Computed values

Al(CH3)2 adsorbed on Al/Rh-terminated RhAl(110) precovered with 15.8 Rh per nm², 1.01 nm² cell by RPBE//rev-vdW-DF2 (remark: the same calculation in rev-vdW-DF2 missed its lab check on clean surfaces; an adsorbed state may be short-lived) → reaction energy of formation from solid aluminum, gaseous CH4 and gaseous H2 0.20 eV, change in adsorption energy relative to the clean surface (positive = weaker binding) -0.42 eV
SiH3SiHSiH3 adsorbed on the Si-terminated (111) face of CoSi2 after preadsorption of 3.6 CO species per nm², surface cell area 1.12 nm² by r2SCAN+rVV10//rev-vdW-DF2 (remark: the same calculation in rev-vdW-DF2 missed its lab check on clean surfaces; an adsorbed state may be short-lived) → E_form using SiH4 gas and H2 gas as references -0.92 eV
SiH3SiH2 adsorbed on Ir(211) precovered with 1.6 hfac per nm², 1.82 nm² cell, hfac: hexafluoroacetylacetonate by r2SCAN+rVV10//rev-vdW-DF2 (remark: the same calculation in rev-vdW-DF2 missed its lab check on clean surfaces; a bond is so stretched that an adsorbate may be little more than its pieces) → E_form using SiH4 gas and H2 gas as references -2.51 eV
Al(C2H5)3Cl adsorbed on Al-terminated D023-ZrAl3(110) by optB88-vdW//rev-vdW-DF2 (remark: the same calculation in rev-vdW-DF2 missed its lab check) → formation energy relative to Al(s), CH4(g), HCl(g) and H2(g) 1.28 eV
interstitial O near the interface of SiO2 on the polar faces of 4H-SiC (model 3), 2.8 Å into the amorphous SiO2 from interface 1, the Si face, (0001), of 4H-SiC against SiO2, bonded to 2 Si at charge 0, bonded to 2 Si at charge -2, Fermi level at the VBM of 4H-SiC, against O2 molecules by DFT-r2SCAN (remark: one site in one model; the defect moves or rebonds away from this site; not checked against measurements) → E_f (q = 0) 1.54 eV
a Si vacancy near the interface of SiO2 on Si0.75Ge0.25(001) strained to Si, 0.9 Å into the Si0.75Ge0.25 from interface 1, at a site bonded to 2 O + 2 Si, Fermi level at the VBM of Si0.75Ge0.25, against Si by DFT-HSE06 (remark: one site in one model; the defect moves or rebonds away from this site; includes a wider rearrangement of the stack; not checked against measurements) → E_f (q = -1) 2.25 eV
adsorbed Al(CH3)2 on Al-terminated Ni2Al3(10-11) by r2SCAN+rVV10//rev-vdW-DF2 (remark: the same calculation in rev-vdW-DF2 missed its lab check) → reaction energy of formation from solid aluminum, gaseous CH4 and gaseous H2 0.41 eV
O_i in low-density a-InGaZnO4 (ρ = 5.53 g/cm³), site where it relaxes to a peroxide ion at charge 0, O bonded to In (2.29, 2.29 Å) and its partner O to In (2.12, 2.22, 2.31 Å), EF at the conduction band bottom, against ½O2 by HISS (remark: a learned potential made the glass; not checked against measurements, and a related check on crystals missed; one site in one model; a lower form exists) → E_f (q = -2) -2.12 eV